DFT results

HSE06 predicts that interstitial H near the interface of amorphous HfO2 on amorphous Al2O3 (1.4 Å into the amorphous Al2O3 from interface 2, bonded to 1 O at charge +1, bonded to 2 Hf at charge -1) (remark: one site in one model; not converged with the cell's size; its depth differs with its charge; this method missed its lab check) has a +1/-1 CTL referenced to the VBM of amorphous HfO<sub>2</sub> of 3.26 eV, an E<sub>c</sub> − E(+1/-1), amorphous HfO<sub>2</sub> of 2.29 eV, a +1/-1 CTL referenced to the VBM of amorphous Al<sub>2</sub>O<sub>3</sub> of 3.07 eV and an E<sub>c</sub> − E(+1/-1), amorphous Al<sub>2</sub>O<sub>3</sub> of 2.37 eV.